Simulation summary

Within HSE, La4Ge2SSe (space group Cmmm, no. 65) (at 1 gigapascals) is found to have a calculated E_gap of 0.0 eV.